Calculated properties

* tetragonal GaP in P42/mnm: r2SCAN lattice parameter a 6.656 Å, c-axis length 3.857 Å, density 3.915 g/cm³, mean nearest-neighbour (NN) spacing 2.342 Å, mean Ga–neighbor distance (4 nearest neighbors) 2.365 Å [measured: GaP (F-43m): density = 4.1297 g/cm³ (single crystal, 300 K)]
* Zr2CrN3 in Immm, (001) surface, 9.3 Å film: LDA (remark: doubtful: it includes the strain energy of another functional's geometry) surface energy σ 3.10 J/m^2
* trigonal ZrAgAl in P31m, neutral antisite Zr on the Al sublattice (Zr_Al), 27-atom cell: r2SCAN density of states within about 0.4 eV of the Fermi energy 0.677 states/eV per atom
* Ba2HgSbBi in Cmc21, S substituting for Sb, 1 in 6: r2SCAN (remark: doubtful) ΔE_sub -1.57 eV
* KVCl6 in F-43m, (110) surface, 6.8 Å film: HSE06 E_vac − E_CBM 5.94 eV
* triclinic CaCO3 in P-1, (001) facet, 12.5 Å film: r2SCAN+rVV10 E_vac − E_VBM 6.30 eV
* monoclinic Ni3Te2Se4 in C2/m, (110) facet, 3.6 Å film: PBEsol+DMFT largest long-lived d-shell local moment in the paramagnetic state 0.211 Bohr magnetons, maximum short-time (τ = 0) d-shell moment 1.018 Bohr magnetons, m*/m_band 1.478
* rhombohedral KClF2 in R-3m, (11-20) facet, 6.5 Å film: SCAN+rVV10 calculated smallest valence-to-conduction band gap at the same k-point 3.756 eV
* tetragonal CsMnAs in P4/nmm, neutral Cs vacancy (V_Cs), 24-atom cell: PBEsol (remark: doubtful: this method may have relaxed the cell to another structure than the given one) density of states within about 0.4 eV of the Fermi energy 0.595 states/eV per atom
* tetragonal Ba4Pb2HfO8 in I4/mmm: WC calculated electronic band gap 1.94 eV
* monoclinic Co2Ni3PtCu8 in C2: MACE-MPA-0 (machine-learned potential) transverse acoustic velocity vT in polycrystalline form 2.492 km/s, Debye temperature ΘD from the average sound velocity 363.9 K
* ScMnFe4 in F-43m, Ru substituting for Fe, 1 in 16: r2SCAN ΔE_sub -0.52 eV
* Sn3S2Se4, ultrathin sheet: PBEsol E_vac − E_CBM 5.22 eV
* tetragonal CaPt7Bi2P2 in I4/mmm, neutral antisite Ca on the Bi sublattice (Ca_Bi), 24-atom cell: r2SCAN density of states within about 0.4 eV of the Fermi energy 0.344 states/eV per atom
* rhombohedral NdOF, (0001) facet, 6.5 Å film: r2SCAN surface energy σ 0.97 J/m^2
* hexagonal Co2Al5 in P63/mmc: LDA (remark: doubtful: the average over energy may be far from the value at the Fermi level itself, and can even change the other way) density of states within about 0.4 eV of the Fermi energy 0.280 states/eV per atom
* tetragonal K3RbCl8F4 in I4/mmm: PET-MAD-S 1.6+D3(BJ) (machine-learned potential) ΔEf -1.61 eV/atom
* tetragonal Sc5CSe4 in I4/m, neutral native C interstitial (C_i), 30-atom cell: HSE06 density of states within about 0.4 eV of the Fermi energy 0.329 states/eV per atom
* rhombohedral LaAg2Zn in R-3m, (11-20) facet, 11.4 Å film: r2SCAN+SOC E_vac − EF 3.61 eV
* W2SnS4Se2, sheet: r2SCAN lattice parameter a 3.343 Å, unit-cell parameter b 17.94 Å, z_max − z_min of the atomic positions 3.443 Å
* trigonal Cd4AlZn7S12 in P3m1, middle pair: r2SCAN+D3(BJ) (remark: doubtful: the reference from which the result counts may be unsound) defect–defect interaction energy (negative if attractive) 0.097 eV
* Hf3RhCu2, (110) film, about 9 Å thick ({110} on the underlying cubic axes), with Au for the outermost Cu: LDA (VWN) density of states within about 0.2 eV of the Fermi energy 0.894 states/eV per atom
* orthorhombic At in Cmce, ultrathin sheet, 3 layers: r2SCAN+D3(BJ) cleavage energy Ecl 0.24 J/m^2
* tetragonal Hf5CoZn4 in P4/mmm, (110) facet, 6.8 Å film: r2SCAN density of states within about 0.2 eV of the Fermi energy 0.883 states/eV per atom